Computed values

## F₉LiNi₂Sn [Cccm]
PBE+U results
theoretical Eg sampled on the k-grid (possibly larger than the full-zone gap, set to 0 when less than 0.1 eV): 2.64 eV